| compound | space group | method | remark | calculated band gap Eg [eV] | measured |
|---|---|---|---|---|---|
| rock-salt ZrS | Fm-3m | HSE | - | 0.0 | band gap 0 eV (NaCl type, a metal, no gap) |
| CuPt-ordered AlInP2 | - | GW (G₀W₀@PBEsol) | - | 2.0 | Al0.5In0.5P (alloy, F-43m): smallest direct gap 2.61 eV (film, 6e+17 carriers per cm³, p-type cladding layer in laser structure, photoreflectance) |
| VAl3N | Pm-3m | LAK | - | 0.0 | - |
| GaInTe2 | I222 | HSEsol | doubtful: the step to a band edge, which was taken from another method's bands, may not hold here | 0.5 | - |